| Compound | Symmetry | Case | Theory | Result |
|---|---|---|---|---|
| Mg2ZnCd3O6 | #8 | - | r²SCAN | formation energy -1.76 eV per atom |
| Zr2PtNi | P21/m | (010) surface, 8.4 Å film | GGA-PBE | work function 3.94 eV |